{"compound": "Hf2ZnN", "space_group": "R-3m", "system": "(11-20) surface, 9.6 Å film", "method": "vdW-DF3-opt1", "work function [eV]": 3.60}
{"compound": "Rb2PdF2Cl2", "space_group": "No. 65", "system": "neutral Cl self-interstitial, 28-atom supercell", "method": "r²SCAN", "remark": "doubtful: the result may have an error that comes from the set-up or the analysis", "theoretical widest gap near the Fermi level [eV]": 0.615}
{"compound": "Hf2TaTe6", "space_group": "No. 12", "system": "two-dimensional crystal, 2-layer stack", "method": "r²SCAN+D3(BJ)", "density of states within about 0.2 eV of the Fermi level [states/eV per atom]": 0.409}
{"compound": "CaNiGa6", "space_group": "No. 123", "system": "Al atom occupying a Ga lattice site (9-fold site), substitution level 1/24", "method": "BEEF-vdW", "remark": "doubtful: it includes the strain energy of another functional's geometry", "substitution energy [eV]": -0.14}